DFT results

r²SCAN+rVV10 with HSE06 band edges run on luzonite-type In3GaAs4 (P-43m), interstitial In, in the growth that favours it most (remark: further charges may be stable) finished: formation energy with the Fermi level at midgap = 1.83 eV
r²SCAN with HSE06 band edges run on CdHgO₂ (C2/m), substitutional F impurity at the O site (F(O)), host decomposition products as atomic reservoirs (remark: further charges may be stable; The perfect crystal gains by a distortion that a defect or a carrier set off in another calculation, so it is probably unstable at 0 K, and these numbers are for the undistorted form) finished: formation energy with the Fermi level at midgap = 0.48 eV
r²SCAN with HSE06 band edges run on W₃ZrFr₂O₁₂ (C2), substitutional Ba impurity at the Fr site (Ba(Fr)), at the defect's most favorable μ limit (remark: further charges may be stable) finished: formation energy with the Fermi level at midgap = -0.35 eV
r²SCAN with HSE06 band edges run on Zn4SeS3 (P-43m), Mn on Zn's site, in the growth that favours it most finished: formation energy with the Fermi level at midgap = 0.15 eV
r²SCAN with HSE06 band edges run on Ga₆Ca₅O₁₄ (Cmc2₁), substitutional Mn impurity at the Ga site (Mn(Ga)), 8b (0.14 0.15 0.74), allowed μi giving the lowest defect E_form finished: formation energy with the Fermi level at midgap = 1.05 eV
r²SCAN with HSE06 band edges run on B4 ZnO, substitutional Mn impurity at the Zn site (Mn(Zn)), at the defect's most favorable μ limit finished: formation energy with the Fermi level at midgap = -0.04 eV
r²SCAN with HSE06 band edges run on SnTi₂O₆ (P-31m), substitutional Sb impurity at the Sn site (Sb(Sn)), at the defect's most favorable μ limit finished: formation energy with the Fermi level at midgap = -0.93 eV
r²SCAN with HSE06 band edges run on InAl3N4 (Cm), Mg on In's site, in equilibrium with the phases into which the crystal would decompose finished: formation energy with the Fermi level at midgap = 0.23 eV